Simulation summary

Calculations on In$_8$NAs$_4$Sb$_3$ [P3m1, #156] with PET-OMat-S (machine-learned potential) yield a lowest zone-centre optic mode frequency (negative when imaginary) of 19.24 cm⁻¹.

Calculations on ZnMgO$_2$ [R-3m, #166] ([1-100] axis strained uniaxially by +2%) with GGA-PBE yield a lowest zone-centre optic mode frequency (negative when imaginary) of 146.3 cm⁻¹.

With PBE+D3(BJ), we obtain for Ga$_2$In$_2$SSe$_3$ [P3m1, #156] a lowest zone-centre optic mode frequency (negative when imaginary) of 18.20 cm⁻¹.

With LDA, we obtain for BiCoZr [F-43m, #216] (+1.5% uniaxial deformation along [110], cell otherwise fixed) a lowest zone-centre optic mode frequency (negative when imaginary) of 176.8 cm⁻¹.

With GGA-PBEsol, we obtain for Ga2NP [P3m1] (on the lattice of Al2NP) a lowest zone-centre optic mode frequency (negative when imaginary) of 85.05 cm⁻¹.

With PET-OMAD-S (machine-learned potential), we obtain for Ge$_4$SSe$_3$ [Pmmm, #47] a lowest zone-centre optic mode frequency (negative when imaginary) of -111.5 cm⁻¹.

With GGA-PBEsol, we obtain for MoNb [Cmmm, #65] (biaxially strained by +3% in the (100) plane) a lowest zone-centre optic mode frequency (negative when imaginary) of 183.0 cm⁻¹.

Calculations on CsCl-type RuSi [Pm-3m] (-1.5% uniaxial strain along [001]) with RPBE yield a lowest zone-centre optic mode frequency (negative when imaginary) of 223.7 cm⁻¹.

Calculations on antiperovskite InSc$_3$N [Pm-3m, #221] (biaxially strained by -3% in the (001) plane) with PET-MAD-S 1.6 (machine-learned potential) yield a lowest zone-centre optic mode frequency (negative when imaginary) of 158.2 cm⁻¹.

Calculations on Cs2PtCl6 [Fm-3m] (+0.75% uniaxial strain along [001]) with GGA-PBE yield a lowest zone-centre optic mode frequency (negative when imaginary) of 41.27 cm⁻¹, an average high-frequency dielectric constant of 2.912, a mean long-wavelength refractive index of 1.706 and a birefringence n$_∥$ − n$_⊥$ relative to the optic axis of 0.000. When unstrained Cs2PtCl6 (cubic I1_1, Fm-3m) is measured, the refractive index is 1.757 (at 589 nm).

Calculations on CuTi [P-6m2, #187] (biaxially strained by -1.6% in the (0001) plane) with MACE-MPA-0 (machine-learned potential) yield a lowest zone-centre optic mode frequency (negative when imaginary) of 112.7 cm⁻¹.

With PET-MAD-S 1.6 (machine-learned potential), we obtain for GeInGaS$_4$ [I-4m2, #119] a lowest zone-centre optic mode frequency (negative when imaginary) of -154.7 cm⁻¹.

Calculations on rock-salt TiC [Fm-3m, #225] (under biaxial strain of +3% in the (111) plane, other dimensions fixed) with GFN1-xTB (tight binding) yield a lowest zone-centre optic mode frequency (negative when imaginary) of 312.6 cm⁻¹.

With r²SCAN, we obtain for PtZrSi [F-43m, #216] (fixed TiPtSi cell) a lowest zone-centre optic mode frequency (negative when imaginary) of 261.1 cm⁻¹.

Calculations on YSc4N5 [Immm] with PET-OMAD-S+D3(BJ) (machine-learned potential) yield a lowest zone-centre optic mode frequency (negative when imaginary) of 167.8 cm⁻¹.

With GGA-PBEsol, we obtain for Al3BN4 [P-43m] a lowest zone-centre optic mode frequency (negative when imaginary) of 332.3 cm⁻¹, an average high-frequency dielectric constant of 4.887, a mean long-wavelength refractive index of 2.211 and a birefringence n$_∥$ − n$_⊥$ relative to the optic axis of 0.000.

Calculations on InBN$_2$ [R-3m, #166] with GGA-PBE yield a lowest zone-centre optic mode frequency (negative when imaginary) of -509.2 cm⁻¹.

Calculations on a 2D sheet of GeSe with GGA-PBE yield a lowest zone-centre optic mode frequency (negative when imaginary) of 71.71 cm⁻¹.

Calculations on GeWO$_5$ [I4mm, #107] with CHGNet 0.3.0 (machine-learned potential) yield a lowest zone-centre optic mode frequency (negative when imaginary) of -61.37 cm⁻¹.

With PET-MAD-S 1.6 (machine-learned potential), we obtain for MoW$_2$O$_9$ [Cmmm, #65] a lowest zone-centre optic mode frequency (negative when imaginary) of -353.2 cm⁻¹.

Calculations on CdCaI$_4$ [C2/m, #12] with PBE+D3(BJ) yield a lowest zone-centre optic mode frequency (negative when imaginary) of 38.21 cm⁻¹.

With GGA-PBEsol, we obtain for Sn2GeSi [P-4m2] (-0.5% biaxial strain in the (001) plane) a lowest zone-centre optic mode frequency (negative when imaginary) of 58.35 cm⁻¹.

With EAM (force field), we obtain for CoW$_7$ [Cmmm, #65] a lowest zone-centre optic mode frequency (negative when imaginary) of 108.3 cm⁻¹.

Calculations on Cs2ClBr [P4/mmm] with PBE+D3(BJ) yield a lowest zone-centre optic mode frequency (negative when imaginary) of 37.25 cm⁻¹.